Calculated properties

| Compound | Theory | Remark | Result |
|---|---|---|---|
| tungsten (110) surface with a quarter of its top-layer atoms replaced by molybdenum | r2SCAN+rVV10 | the added element's arrangement is assumed | d-band centroid of outermost-layer Mo measured from the Fermi level -0.17 eV; d-band centroid of outermost-layer W measured from the Fermi level -0.02 eV |
| molybdenum (110) surface with a quarter of its top-layer atoms replaced by tungsten | r2SCAN+rVV10 | the added element's arrangement is assumed | d-band centroid of outermost-layer Mo measured from the Fermi level -0.21 eV; d-band centroid of outermost-layer W measured from the Fermi level -0.05 eV |
| Mo_ML/Ta(110) (pseudomorphic) | r2SCAN+rVV10 | the added element's arrangement is assumed | d-band centroid of outermost-layer Mo measured from the Fermi level 0.21 eV |